compound & case & method & remark & result \\
\hline
adsorbed CN on Rh(111) with preadsorbed CH$_3$C at 5.0 per nm² & 1.01 nm² cell & RPBE//rev-vdW-DF2 & the same calculation in rev-vdW-DF2 missed its lab check on clean surfaces & formation energy (gas-phase references: CH$_4$, NH$_3$, H$_2$) 2.70 eV; weakening of adsorption relative to the clean surface (positive if weaker) -0.13 eV \\
BN adsorbed on the Si-terminated NiSi$_2$(111) surface & - & optB88-vdW//rev-vdW-DF2 & the same calculation in rev-vdW-DF2 missed its lab check & formation energy (gas-phase references: BH$_3$, NH$_3$, H$_2$) -0.13 eV \\
CHCHCHCCHCO adsorbed on Ir(111) & - & RPBE//rev-vdW-DF2 & the same calculation in rev-vdW-DF2 missed its lab check & formation energy (gas-phase references: CH$_4$, H$_2$O, H$_2$) 8.18 eV \\
Cl_O in low-density a-InGaZnO$_4$ (5.53 g/cm³) & mean over sites, Fermi level at the conduction band minimum, against ½Cl2 and ½O2 & DD-PBE0 & a learned potential made the glass; not checked against measurements & energy required to form the defect in charge state +1 2.03 eV \\
interstitial H in non-crystalline In-Ga oxide of metal ratio In:Ga = 1:5 & mean over sites, Fermi level at the conduction band minimum, against ½H2 & HISS & a learned potential made the glass; not checked against measurements; some of its traps are shallow in r2SCAN, and may ionise in a larger cell & energy required to form the defect in charge state -1 0.24 eV \\
Ni(CH$_2$CHCH$_2$) on a NiSi(010) surface terminated by both Ni and Si atoms (indexed with b < a < c) & - & rev-vdW-DF2 & this method missed its lab check & formation energy referenced to solid Ni and gas-phase CH$_4$ and H$_2$ 1.19 eV \\
atomic B adsorbed on Si-terminated MnP-type RhSi(011) (axes b < a < c) & - & optB88-vdW//rev-vdW-DF2 & the same calculation in rev-vdW-DF2 missed its lab check & energy of formation from BH$_3$(g) and H$_2$(g) 0.23 eV \\
adsorbed CH$_2$NH$_2$ on Si–Ti-terminated C54-TiSi$_2$(131) (lattice constants ordered a < b < c) & - & RPBE//rev-vdW-DF2 & the same calculation in rev-vdW-DF2 missed its lab check & formation energy (gas-phase references: CH$_4$, NH$_3$, H$_2$) 0.83 eV \\
near-interface oxygen vacancy in a-Al$_2$O$_3$/a-In$_3$GaZn$_2$O$_8$ & 4.2 Å into the amorphous Al2O3 from interface 1, at a site bonded to 3 Al, Fermi level at the VBM of amorphous In3GaZn2O8, against O2 molecules & HISS & one site in one model; not checked against measurements & formation energy of the +1 charge state 2.82 eV; formation energy of the 0 charge state 7.17 eV \\
nitrogen substituting for oxygen in amorphous indium gallium zinc oxide (In:Ga:Zn = 1:1:2) & at an O site originally bonded to In at 2.04 Å, Zn at 2.07 Å, Zn at 2.10 Å, In at 2.17 Å, Fermi level at the conduction band minimum, against ½N2 and ½O2 & HISS & a learned potential made the glass; not checked against measurements, and a related check on crystals missed; a single hole may be bound too weakly; one site in one model & energy required to form the defect in charge state 0 4.67 eV \\
peroxide-type STH defect (q = +2) in a-InGaZnO (In/Ga/Zn = 1/4/1) & on atoms within a few Å of an O site at the top of the valence band, originally bonded to Ga at 1.80 Å, In at 2.07 Å, Zn at 2.09 Å, Fermi level at the conduction band minimum, against the perfect film & HISS & a learned potential made the glass; not checked against measurements, and a related check on crystals missed; one site in one model; includes a lasting rearrangement of the glass & energy required to form the defect in charge state +2 4.89 eV \\
interstitial-type O defect near the boundary of non-crystalline Al$_2$O$_3$ on non-crystalline InGa$_3$Zn$_2$O$_8$ & 1.6 Å into the amorphous InGa3Zn2O8 from interface 2, bonded to 1 O at charge +2, bonded to 2 Ga + 1 Zn at charge -2, Fermi level at the VBM of amorphous InGa3Zn2O8, against O2 molecules & DFT-r2SCAN & one site in one model; includes a wider rearrangement of the stack; not checked against measurements & formation energy of the -1 charge state 1.80 eV; formation energy of the -2 charge state 2.32 eV \\
atom of nitrogen bound to the Si-terminated (112) face of tetragonal MoSi$_2$ already covered with 16.9 extra silicon atoms per square nanometer & 1.24 nm² cell & optB88-vdW//rev-vdW-DF2 & the same calculation in rev-vdW-DF2 missed its lab check on clean surfaces; the surface itself rearranges; the layer rearranges into a lower form than its reference; the layer has a lower arrangement that the search missed & energy of formation from NH$_3$(g) and H$_2$(g) -0.05 eV; weakening of adsorption relative to the clean surface (positive if weaker) 0.17 eV \\
a vacancy of Ni in amorphous Zr61Ni39 & mean over sites & PBEsol on r2SCAN geometries & not checked against measurements; a learned potential made the glass; only 2 sites gave a value; sites were chosen for an easy hop of the host's atom & vacancy formation energy relative to bulk Ni 1.54 eV \\
Si-terminated IrSi(011) slab (axes b < a < c) carrying adsorbed SiFI2 & - & rev-vdW-DF2 & this method missed its lab check; some starts fell apart, so it may be short-lived & E$_{form}$ using HF, SiH$_4$, HI and H$_2$ gases as references -4.46 eV \\
interstitial O in amorphous In-Ga oxide (In:Ga = 1:2) & at a site where it rests at charge 0 as a peroxide ion, with O bonded to Ga at 1.90 Å, Ga at 1.97 Å, and O bonded to In at 2.15 Å, In at 2.26 Å, Fermi level at the conduction band minimum, against ½O2 & DFT-HSE06 & a learned potential made the glass; not checked against measurements, and a related check on crystals missed; a single hole may be bound too weakly; one site in one model & energy required to form the defect in charge state -1 0.25 eV \\